First-principles data

| formula | symmetry | functional | energy of formation [eV per atom] |
|---|---|---|---|
| Y2SbO2 | I4/mmm | r2SCAN meta-GGA | -3.0 |